When Ca2CuF8 in C2/m (+2% biaxial strain in the (010) plane) is calculated with AM05, the magnetic moment per atom is 0.09 μB/atom.
When Ca3V2O6 in R-3c is calculated with MACE-MPA-0 (machine-learned potential), the K0 is 109 GPa.
We ran r²SCAN on SrB2PtO6 in R-3 (-1.2% biaxial strain in the (0001) plane) and found that its directional harmonic mean hole mass ⟨1/mh*⟩⁻¹ is 2.297 mₑ, its strain energy per atom is 2.532 meV atom⁻¹ and its average in-plane stress (tensile positive) is -2.709 GPa.
We ran GGA-PBEsol on TaRuFeTl in F4̄3m, cubic and found that its heat of formation is 0.13 eV/atom.
We ran MGGAC on a two-dimensional (2D) nanosheet of Mo₂S₂SeTe (+2.4% equibiaxial in-plane strain) (remark: doubtful) and found that its conduction band minimum below the vacuum level is 4.97 eV.
We ran HSE on Y2C3N6 in R-3c (+3.6% biaxial strain in the (0001) plane) and found that its atomic volume is 17.1 Å³/atom.
When La₉Ru₂Sn₃ in P3̄m1, trigonal is calculated with GGA-PBEsol, the heat of formation is -0.44 eV/atom.
When C18H15NO2 in P21 (at 1.5 GPa) is calculated with r2SCAN+D4, the CBM effective mass is 2.10 mₑ.
When Al₅N₃PSb in R3m, rhombohedral is calculated with r²SCAN, the DOS within ~0.2 eV of EF is 0.152 states/eV per atom.
We ran r²SCAN on V₄Cd₅O₁₂ in C2/c, monoclinic and found that its mean radius of the first coordination shell around the cadmium site is 2.228 angstrom.
When anti-ThCr2Si2-type Dy₂BiO₂ is calculated with GGA-PBEsol, the calculated bandgap is 0.00 eV. Experimentally, Dy2BiO2 (I4/mmm) has a band gap of 0 eV (ThCr2Si2 type, a metal, no gap).
When zinc silicon nitride (ZnSiN₂) in R3̄m, rhombohedral is calculated with PET-OMAD-S (machine-learned potential), the heat of formation is 0.33 eV/atom.